First-principles data

compound  case  method  remark  result
amorphous Al2O3 with 7.2 OH per nm²  reaction C3H9Si* + H2 → C3H10Si + H* at a full inhibitor layer of (dimethylamino)trimethylsilane (bound by SiMe3(NMe2) + H* → SiC3H9* + C2H7N; 2.7 per nm²), 1.11 nm² cell, gas at 10 Pa  transition-state theory on rev-vdW-DF2//r2SCAN+rVV10  r2SCAN+rVV10 missed its lab check on layers' densities and losses; one patch of a glass that a learned potential made; the slab has a lower form; with estimated vibrations  log10 of the net turnover frequency in s⁻¹ at 150 °C, neglecting competing reactions -25.4; log10 of the net turnover frequency in s⁻¹ at 250 °C, neglecting competing reactions -20.0; log10 of the net turnover frequency in s⁻¹ at 350 °C, neglecting competing reactions -16.4; log10 of the net turnover frequency in s⁻¹ at 450 °C, neglecting competing reactions -13.8
a-SiO₂ (4.1 OH/nm²)  reaction O-H* + HfCpCl3 → O-HfCl3* + CpH (HfCpCl3 = trichloro(cyclopentadienyl)hafnium) at a full inhibitor layer of acetic acid (bound by AcOH + OH* → C2H3O2* + H2O; 3.4 per nm²), 1.45 nm² cell, gas at 10 Pa  transition-state theory on r2SCAN+rVV10  not checked against measurements; one patch of a glass that a learned potential made; the slab has a lower form; with estimated vibrations  log10 of the net turnover frequency in s⁻¹ at 150 °C, neglecting competing reactions -19.9; log10 of the net turnover frequency in s⁻¹ at 250 °C, neglecting competing reactions -16.6; log10 of the net turnover frequency in s⁻¹ at 350 °C, neglecting competing reactions -14.3
amorphous Si₃N₄ film surface with NH₂ and NH site densities of 4.3 and 4.3 nm⁻², respectively  reaction N-H* + Hf(MeCp)2Me(OMe) → N-Hf(MeCp)2Me* + MeOH (Hf(MeCp)2Me(OMe) = methoxo(methyl)bis(methylcyclopentadienyl)hafnium) at a full inhibitor layer of acetic acid (bound by AcOH + NH2* → C2H3O2* + NH3; 4.3 per nm²), 1.16 nm² cell, gas at 10 Pa  transition-state theory on r2SCAN+rVV10  not checked against measurements; a spectator ligand has slipped on or left its metal; its edge-sharing tetrahedra may be unusually reactive; one patch of a glass that a learned potential made; the slab has a lower form; with estimated vibrations  log10 of the net turnover frequency in s⁻¹ at 150 °C, neglecting competing reactions -23.4; log10 of the net turnover frequency in s⁻¹ at 250 °C, neglecting competing reactions -19.9; log10 of the net turnover frequency in s⁻¹ at 350 °C, neglecting competing reactions -17.5
bare Ru(0001)  reaction Hf(NMe2)4 → C8H23HfN4* + H* (by C-H scission; Hf(NMe2)4 = tetrakis(dimethylamido)hafnium) at a full inhibitor layer of trichloro(propyl)silane (bound by Si(nPr)Cl3 → SiC3H7Cl* + 2 Cl*; 1.3 per nm²), less one molecule per cell,, 1.57 nm² cell, gas at 10 Pa  transition-state theory on optB88-vdW//r2SCAN+rVV10  not checked against measurements; the inhibitors move aside, over an unknown barrier; with estimated vibrations  log10 of the net turnover frequency in s⁻¹ at 150 °C, neglecting competing reactions 4.1; log10 of the net turnover frequency in s⁻¹ at 250 °C, neglecting competing reactions 4.1; log10 of the net turnover frequency in s⁻¹ at 350 °C, neglecting competing reactions 4.0